compound; symmetry; theory; result
orthorhombic Ba1 Rh2 Si2; Fddd; DFT (r2SCAN); "absorptive part of the interband relative permittivity at 3 eV 8.4; absorptive part of the interband relative permittivity at 5 eV 6.4"
orthorhombic Cr3 Ge1 N1; Cmcm; DFT (r2SCAN); "abs(C_Q) for N 0.590 MHz; max. NQR freq. (N) 0.447 MHz"
tetragonal Au2 Ho1; I4/mmm; DFT (r2SCAN); density of states at the Fermi level with spin-orbit coupling 0.33 per eV per atom
trigonal Cl6 In1 Th1 Tl1; P-31c; r²SCAN+rVV10; "EFG tensor eigenvalue V_zz for Th 11.3 ×10²¹ V/m²; η_Q(Th) 0.00; abs(C_Q) for Th 851 MHz; max. NQR freq. (Th) 255 MHz; EFG tensor eigenvalue V_zz for Cl -3.28 ×10²¹ V/m²; η_Q(Cl) 0.51"